Calculated properties

tetragonal Ag$_3$GaPd$_4$ (I4/mmm) | r²SCAN | formation energy from the elements: -0.26 eV per atom
Cu4CdZnSn2S8 (P-42m) | r²SCAN | formation energy from the elements: -0.55 eV per atom
tetragonal Mg$_4$NiSc$_5$ (P4/mmm) | r²SCAN | formation energy from the elements: -0.11 eV per atom
trigonal F$_6$Ga$_2$Ti (P$\bar{3}$m1) | r²SCAN+U+rVV10 | formation energy from the elements: -2.75 eV per atom
SrCa3Ag (P21/m) | r²SCAN | formation energy from the elements: -0.09 eV per atom
cubic Ni$_4$PdSc (F$\bar{4}$3m) | r²SCAN | formation energy from the elements: -0.36 eV per atom
triclinic C$_{15}$H$_6$BrF$_4$N (P$\bar{1}$) | r²SCAN+rVV10 | formation energy from the elements: -0.21 eV per atom
La2Ag5Zn12 (R-3m) | r²SCAN | formation energy from the elements: -0.23 eV per atom
Pd4SiAs (Pnma) | r²SCAN | formation energy from the elements: -0.56 eV per atom
orthorhombic V$_{13}$W$_3$ (Amm2) | r²SCAN | formation energy from the elements: -0.02 eV per atom
Mg14AgAl (P4/mmm) | r²SCAN | formation energy from the elements: 0.00 eV per atom
triclinic RhRuTe$_6$ (P$\bar{1}$) | r²SCAN+rVV10 | formation energy from the elements: -0.25 eV per atom
cubic ordered In$_{0.75}$Ga$_{0.25}$ (Fm$\bar{3}$m) | r²SCAN | formation energy from the elements: 0.09 eV per atom
tetragonal CrGeHf (I4/mmm) | r²SCAN | formation energy from the elements: -0.52 eV per atom
tetragonal Au$_5$NiZn$_4$ (P4/mmm) | r²SCAN | formation energy from the elements: -0.16 eV per atom
orthorhombic Au$_4$Fr$_3$ (Cmcm) | r²SCAN | formation energy from the elements: -0.29 eV per atom
monoclinic Ac$_2$LaTe$_6$Tl$_3$ (C2/m) | r²SCAN+rVV10 | formation energy from the elements: -1.32 eV per atom
monoclinic Ge$_2$In$_5$Sr$_4$ (P2/m) | r²SCAN | formation energy from the elements: -0.52 eV per atom
monoclinic BaBr$_6$PbRb$_2$ (P2$_1$/c) | r²SCAN+rVV10 | formation energy from the elements: -1.85 eV per atom
triclinic C$_{18}$H$_{15}$BrO$_3$ (P$\bar{1}$) | r²SCAN+rVV10 | formation energy from the elements: -0.15 eV per atom
orthorhombic Ag$_4$Ba$_2$Sn$_5$ (Immm) | r²SCAN | formation energy from the elements: -0.28 eV per atom
orthorhombic Cu$_4$GaSn (Cmcm) | r²SCAN | formation energy from the elements: -0.04 eV per atom
C14H14N4O4Zn (Cc) | r²SCAN+rVV10 | formation energy from the elements: -0.28 eV per atom
Ba3Ga2Al3 (P63/mmc) | r²SCAN | formation energy from the elements: -0.43 eV per atom